CNZr₃ in R3c, +2% biaxial strain in (10-10), no Poisson relaxation by PBE => density of states within about 0.2 eV of the Fermi level 0.785 states/eV per atom, energy relative to the unstrained cell 15.01 meV/atom, mean in-plane stress, positive in tension 7.737 GPa
NbO₅Ta in Pm by PBE => shortest distance from O to its first shell of neighbours 1.875 Å, longest distance from O to its first shell of neighbours 2.186 Å